Computed values

Crystal  Space group  System  Theory  Remark  Result
PdCo5  P-6m2  +2.4% biaxial strain in the (11-20) plane, other dimensions held  LDA  -  DOS within ~0.2 eV of EF 1.024 states/eV per atom; DOS spin polarization near EF -65.65 %; maximum local spin moment 1.734 μB
PbNi2O3 (lead nickel oxide)  Cmmm  -  LDA  doubtful  mean atomic volume 13 Å3/atom
Hf4Ni7Ge6 (hafnium nickel germanide)  Im-3m  -  PBEsol  -  DOS within ~0.4 eV of EF 0.742 states/eV per atom
ordered Ta0.5Nb0.5P  P-6  -  LDA  doubtful: it includes the strain energy of another functional's geometry  formation energy from the elements -0.4 eV atom⁻¹